First-principles data

Mg30SnSe32 (Amm2)
functional: r²SCAN+rVV10
theoretical band gap: 0.75 eV

orthorhombic cesium zinc sulfide (Cs2Zn3S4) (Ibam)
functional: DD-RSH-CAM with spin-orbit coupling
theoretical band gap: 4.91 eV